First-principles data

SOGGA predicts that a (0 1 0) slab of Nb$_4$Ni [Fmmm] (4.3 Å thick) has a vacuum work function of 4.30 eV.
PBEsol predicts that Br4 Cs2 I2 U1 [I4/mmm] has a ΔE$_f$ of -1.59 eV/atom.
r2SCAN gives Co$_{Fe}$ in FeSi$_2$ (iron disilicide) [P4/mmm] (12.5% Co doping) (remark: doubtful) a total magnetic moment per cell of 2.655 Bohr magnetons.
PBEsol gives a (10$\bar{1}$1) slab of V$_3$Mn$_2$Al$_2$ [R$\bar{3}$m] (10.6 Å thick) a magnetic moment per atom of 0.23 μB per atom.
r²SCAN+rVV10 gives a (11$\bar{2}$0) slab of LaNiCu$_2$ [R3m] (4.1 Å thick) a surface energy γ of 1.53 J m-2.
PBEsol predicts that WMoIrRh [Pmmm] has a density of states N(E) averaged over approximately E$_F$ ± 0.4 eV of 0.567 states/eV per atom.
r2SCAN predicts that Cu substituting for Pt in A15 Nb3Pt [Pm-3n] (1 in 8) has a substitutional energy of 1.88 eV.
r2SCAN predicts that a neutral F interstitial in RbNiBr3 [P63/mmc] (30-atom cell) (remark: not the ground state) has a total magnetic moment per cell of 11 Bohr magnetons and a highest spin moment of any atom of 1.531 Bohr magnetons.
PBEsol predicts that Bi$_{Ge}$ in Ta$_2$GeO$_6$ [Cc] (1/4 substitution) has a theoretical largest energy gap near the Fermi level of 2.399 eV and a theoretical energy gap between occupied and unoccupied states of 0.000 eV.
HSE03 predicts that Y6BS5 [C2/m] has a density of states N(E) averaged over approximately E$_F$ ± 0.4 eV of 0.292 states/eV per atom.
PBEsol gives CaY$_2$Cu$_6$ [P6/mmm] a bulk modulus B of 79 GPa.
r2SCAN predicts that ordered Sr$_{0.75}$Ca$_{0.25}$Ag [P4/mmm] has a unit cell dimension a of 5.449 Å and a cell parameter along the c axis of 7.678 Å.
GW (G0W0@HSE06) gives Ti$_{Sr}$ in SrHfO$_3$ (strontium hafnate) [Pnma] (1/8 substitution) a theoretical energy gap between occupied and unoccupied states of 3.018 eV.
LDA gives neutral Zr$_{Pb}$ in Zr$_5$Pb$_3$Se [P6$_3$/mcm] (relative to the pure elements, supercell of 36 atoms) (remark: doubtful: it includes the strain energy of another functional's geometry) a formation energy of 1.78 eV.
rVV10 gives Ga$_{Ta}$ in alpha-tantalum hemicarbide [P$\bar{3}$m1] (16.7% Ga doping) a density of states N(E) averaged over approximately E$_F$ ± 0.4 eV of 0.397 states/eV per atom.
r2SCAN gives ZrTa$_2$NbN$_4$ [P$\bar{6}$m2] a unit cell dimension a of 3.002 Å, a cell parameter along the c axis of 11.19 Å, a ρ of 11.45 g cm⁻³, an average nearest-neighbor distance of 2.208 Å and a minimum interatomic distance of 2.178 Å.